Calculated properties

* Gd$_2$La$_6$O$_{11}$ (space group P6$_3$/mmc): DFT-HSE06 calculated energy gap 0.89 eV